DFT results

r2SCAN meta-GGA predicts that Ge5 O14 Tl8(11-26) [#167] has a surface energy γ of 0.38 J m-2.
r²SCAN+rVV10 gives Cd1 F23 Mg8 Na7 O1(0 1 0) [#6] (alternate slab termination) a surface energy γ of 0.86 J m-2.